Computed values

[r2SCAN+rVV10] a-C:H (36 at.% H, C₉₆H₅₄), reaction C=C + NH3 → C(NH2)-CH of one molecule with one C=C bond, at one 1.36 Å bond picked for a low transition state, with the attacked C bonded to 3 C, and the double bond's other C to 3 C at angles of 117° and 124° to the bond, before the molecule comes (remark: the glass is a bond-switching model): Bader charge of the attacked C = 0.08 e, Bader charge of the double bond's other C = -0.13 e